Computed values

Formula	Case	Theory	Remark	Activation energy along the proposed path, from the adsorbed reactant [eV]
Al(CH3)3(ads) → Al(CH3)2(ads) + CH3(ads) on Al-covered Ru(10-15), initial Al coverage 5.9 atoms nm⁻²	1.35 nm² cell	RPBE//rev-vdW-DF2	an adsorbed state may be short-lived; it may split as it lands; no saddle, as the path falls straight to the products; further bonds break past the saddle; the top lies below the separated reactants or products	-0.02